DFT results

## (100)-oriented Al₂PAs surface (space group Pca2₁), 6.8 Å thin film
DFT-HSE06 results
surface energy: 0.39 J/m2

## Zr₂SSe₂Te (space group Cm)
r2SCAN+D3(BJ) results
formation energy: -1.51 eV/atom